Calculations on NaRhP (P4/nmm) with r2SCAN+rVV10 yield a theoretical density of 5.03 g/cc, a cohesive energy of 4.17 eV per atom and a DOS(EF) of 0.631 per eV per atom.

With PBE+U, we obtain for Co2Fe3AlO8 (R3m) an average volume per atom of 10.8 Å^3/atom.

Calculations on RbLiSe (P4/nmm) with DFT-r2SCAN yield an enthalpy of formation of -1.38 eV per atom.

With PBE with spin-orbit coupling, by independent particles and with the shift to HSE06's gap, we obtain for Pb2OF2 (Pnma) (gap: HSE06, wavelength: 589, thickness: 500) an IPA optical dielectric constant including spin-orbit interaction of 4.50.